Calculated properties

compound & case & functional & remark & result \\
\hline
adsorbed Ga monomer on TiN(111) precovered with one monolayer of O in the positions of the next N atoms & - & RPBE & the same calculation in r2SCAN+rVV10 missed its lab check on metal adatoms; an idealized termination & ΔE$_{ads}$ from the free atom (negative = exothermic) -2.222 eV \\
gaseous Ni(CO)2(PMe3) & name: dicarbonyl(trimethylphosphine)nickel & binary-encounter-Bethe (BEB) theory on G0W0 levels//ωB97X-D3(BJ) & not checked against measurements & peak electron-impact TICS 23.8 Å²; electron energy at the peak of the ionisation cross section 85 eV \\